HSE06 gives a neutral palladium vacancy (V_Pd) (site 3 of 4) in InCu4Pd7 (P-1, triclinic) (pure-element reservoirs, 24-atom supercell) (remark: doubtful: it includes the strain energy of another functional's geometry) a formation energy of 1.25 eV.
r²SCAN predicts that the (110) surface of Al2AsBi (I-42d) (4.3 Å film) has a surface energy σ of 0.50 J/m².
SCAN+rVV10 predicts that HgK2Cl4 (C2/m, monoclinic) has a calculated direct band gap of 3.183 eV.
LDA gives a germanium-for-arsenic substitution (Ge_As) in Mn2BaPAs (I4mm, tetragonal) (substitution level 1/5) (remark: doubtful: the cells may be in different spin or electronic states, so their differences needn't come from the stated change) a mean density of states in a window of roughly ±0.4 eV centred on E_F of 0.771 states/eV per atom.
BLYP+D3 predicts that a silicon-for-gallium substitution (Si_Ga) in GaO (gallium monoxide) (Immm, orthorhombic) (substitution level 1/18) has a calculated largest eigenvalue gap in the neighborhood of the Fermi level of 1.806 eV and a calculated energy separation between the highest filled and lowest empty states of 0.000 eV.
SOGGA gives Y3AsS2 (P-3m1, trigonal) a calculated band gap E_g of 0.00 eV.
SevenNet-0 (machine-learned potential) gives the (100) surface of HgC4N2H4Br2 (C2/m, monoclinic) (11.9 Å slab) a surface energy σ of 0.08 J/m².
WC predicts that a neutral Cu vacancy in Pt2CuZn (R-3m) (36-atom cell, from the pure elements) (remark: doubtful: it includes the strain energy of another functional's geometry) has a formation energy of 1.29 eV.
mBEEF gives neutral antisite hafnium on the nickel sublattice (Hf_Ni) in Ni4HfSi2 (P42/mnm, tetragonal) (supercell of 28 atoms) a mean density of states in a window of roughly ±0.4 eV centred on E_F of 0.654 states/eV per atom.
HSEsol predicts that WTiP2 (P-3m1, trigonal) has a mean density of states in a window of roughly ±0.2 eV centred on E_F of 0.314 states/eV per atom and an average electron speed at the Fermi level of 4.082 10⁵ m/s.
rev-vdW-DF2 predicts that the (110) surface of GaCoRuV (P4mm, tetragonal) (4.2 Å slab) (remark: doubtful: it includes the strain energy of another functional's geometry) has a surface energy σ of 1.99 J/m².
r²SCAN predicts that Cr4N (Fdd2, orthorhombic) has an average volume per atom of 10.3 Å³/atom.
PET-OMat-S (machine-learned potential) gives neutral antisite platinum on the calcium sublattice (Pt_Ca) in Al6Pt4Ca (P-6m2, hexagonal) (pure-element reservoirs, 66-atom supercell) a formation energy of 2.42 eV.
r2SCAN+D4 predicts that the (010) surface of AlGa3InP5 (Cm, monoclinic) (3.9 Å slab) has a calculated direct band gap of 2.243 eV.
LDA predicts that a neutral niobium vacancy (V_Nb) (site 3 of 5) in PtFeNb14 (P4/mmm, tetragonal) (pure-element reservoirs, 32-atom supercell) (remark: doubtful: it includes the strain energy of another functional's geometry) has a formation energy of 2.55 eV.
SOGGA11 gives a zinc-for-cobalt substitution (Zn_Co) (site 1 of 7) in Ni3Pd4Co7 (P3m1, trigonal) (dopant: Zn, 3.57%) a mean density of states in a window of roughly ±0.4 eV centred on E_F of 1.280 states/eV per atom, a spin polarization ratio near the Fermi energy of -55.55 %, a total spin magnetic moment of the cell of 57.06 μ_B and a maximum spin magnetic moment on a single atom of 1.789 μ_B.